Computed values

Compound  Space group  Theory  Calculated band gap [eV]
triclinic Ta₂Te₈ICl  P1  HSE06+D3(BJ)  0.69